Computed values

Task: estimate the PBE0-D3(BJ) result for the gas-phase reaction NbF4 → NbF3 + F.
Answer: Nb-F distance to the leaving ligand in the reactant 1.856 Å, total Wiberg-Mayer bond order to the leaving ligand 0.85, relaxed force constant of the bond that breaks 442 N/m, Bader charge on the leaving ligand in the reactant -0.66 e and electronic dissociation energy to unrelaxed fragments 585 kJ/mol